Relaxed structures from a DFT study of the reaction MoBr4* → MoBr3* + Br* on Si-terminated tetragonal MoSi2(112) precovered with 6.5 CH3 per nm²

They can include metastable forms and reference structures, such as a clean host or a free molecule. Learned potentials proposed many of the starting structures, and made any amorphous part.

A slab (C8H24Mo24Si60), relaxed in rev-vdW-DF2 with the first 48 atoms held:
116
Lattice="12.8556 0 0 -3.222 9.6417 0 0 0 25" pbc="T T F"
Si 3.178 3.18 6
Si 9.606 3.18 6
Si -0.039 6.394 6
Si 6.389 6.394 6
Si 3.172 9.608 6
Si 9.6 9.608 6
Si 5.609 2.397 6.673
Si 12.036 2.397 6.673
Si 2.392 5.611 6.673
Si 8.82 5.611 6.673
Si -0.825 8.825 6.673
Si 5.603 8.825 6.673
Mo 1.581 1.583 7.321
Mo 8.009 1.583 7.321
Mo 4.793 4.797 7.321
Mo 11.22 4.797 7.321
Mo 1.576 8.011 7.321
Mo 8.004 8.011 7.321
Si 3.982 0.769 7.968
Si 10.41 0.769 7.968
Si 0.765 3.983 7.968
Si 7.193 3.983 7.968
Si 3.977 7.197 7.968
Si 10.404 7.197 7.968
Si 3.196 3.199 8.641
Si 9.624 3.199 8.641
Si -0.02 6.413 8.641
Si 6.407 6.413 8.641
Si 3.191 9.627 8.641
Si 9.619 9.627 8.641
Mo 5.597 2.385 9.289
Mo 12.024 2.385 9.289
Mo 2.38 5.599 9.289
Mo 8.808 5.599 9.289
Mo -0.836 8.813 9.289
Mo 5.591 8.813 9.289
Si 1.57 1.571 9.937
Si 7.997 1.571 9.937
Si 4.781 4.785 9.937
Si 11.209 4.785 9.937
Si 1.564 7.999 9.937
Si 7.992 7.999 9.937
Si 4 0.787 10.609
Si 10.428 0.787 10.609
Si 0.784 4.001 10.609
Si 7.212 4.001 10.609
Si 3.995 7.215 10.609
Si 10.423 7.215 10.609
Mo 3.183 3.189 11.236
Mo -0.033 6.411 11.198
Mo 6.414 6.424 11.237
Mo 3.194 9.616 11.239
Mo 9.626 3.199 11.252
Mo 9.627 9.605 11.283
Si 8.752 5.666 11.809
Si 5.61 8.838 11.847
Si 5.594 2.414 11.878
Si 12.024 2.402 11.9
Si 2.396 5.59 11.877
Si -0.833 8.814 11.935
Si -1.476 4.829 12.537
Si 1.642 7.974 12.636
Si 8.027 1.609 12.714
Si 8.008 7.978 12.68
Si 1.636 1.605 12.805
Si 4.664 4.676 12.995
Mo 4.05 0.78 13.107
Mo 0.81 4.026 13.143
Mo 7.194 3.982 13.149
Mo 4.019 7.22 13.124
Mo 10.443 0.808 13.153
Mo -2.369 7.179 13.216
Si 12.76 0.039 13.813
Si 6.392 6.287 13.838
Si 3.212 9.611 13.801
Si 9.392 4.999 13.962
Si 3.084 3.056 14.257
Si 5.723 8.732 14.295
Si 2.368 5.723 14.44
Si -0.047 8.348 14.421
Si -0.723 2.397 14.528
Si 5.641 2.381 14.474
Si 9.393 2.726 14.518
Si -0.281 5.954 14.473
H 10.055 7.418 15.223
C 9.804 8.529 15.324
H 8.803 8.497 15.787
H -2.325 8.936 16.035
C 2.682 2.875 16.141
H -1.585 4.747 16.199
C -0.865 5.577 16.265
C 2.694 6.029 16.306
C 0.204 8.725 16.293
H 2.668 1.819 16.438
C -0.607 2.016 16.415
C 5.756 2.216 16.378
C 9.035 2.643 16.393
H 1.702 3.316 16.353
H 1.265 9.005 16.391
H 3.74 5.745 16.505
H 2.607 7.11 16.488
H 0.364 1.54 16.611
H 6.664 1.656 16.63
H 8.186 3.288 16.647
H -0.386 9.594 16.613
H 11.456 1.315 16.711
H 8.827 1.613 16.719
H -1.385 6.424 16.734
H 4.894 1.662 16.767
H 3.429 3.391 16.758
H 5.805 3.199 16.871
H -0.044 5.261 16.926
H -0.665 2.915 17.044
H 9.911 3 16.954
H 2.038 5.487 17
H -0.001 7.888 16.972
